DFT (r2SCAN) run on AlHf2 (space group I4/mcm, no. 140), point defect V_Al^{0}, under aluminum-rich conditions finished: energy of formation with atoms fixed at their unrelaxed positions = 2.46 eV
r2SCAN+rVV10 run on HfGeTe (space group P4/nmm, no. 129), point defect V_Hf^{0}, under hafnium-rich conditions finished: energy of formation with atoms fixed at their unrelaxed positions = 4.03 eV
DFT (r2SCAN) run on ε-InNi, point defect V_Ni^{0}, under nickel-rich conditions finished: energy of formation with atoms fixed at their unrelaxed positions = 1.25 eV, change in total magnetic moment = 0.0 μ_B
DFT (r2SCAN) run on B2 AlRu, point defect V_Al^{0}, under aluminum-rich conditions finished: energy of formation with atoms fixed at their unrelaxed positions = 4.94 eV
r2SCAN+rVV10 run on C4H8N2O3 (space group P21/c, no. 14), point defect V_O^{0}, 4e (0.02, 0.2, 0.75), O-rich environment finished: energy of formation with atoms fixed at their unrelaxed positions = 4.69 eV, change in total magnetic moment = 0.0 μ_B
DFT (r2SCAN) run on Sn3Ba5 (space group I4/mcm, no. 140), point defect V_Ba^{0}, 4c site (0, 0, 0), under Ba-rich conditions finished: energy of formation with atoms fixed at their unrelaxed positions = 2.36 eV
DFT (r2SCAN) run on BiCu3S4 (space group I-42m), neutral Cu vacancy, site 2b at 0 0 0.5, Cu-rich finished: energy of formation with atoms fixed at their unrelaxed positions = 1.54 eV, change in total magnetic moment = 0.0 μ_B
DFT (r2SCAN) run on LaAlSi2 (space group P-3m1), neutral Si vacancy, site 2d at 1/3 2/3 0.01, Si-rich finished: energy of formation with atoms fixed at their unrelaxed positions = 0.63 eV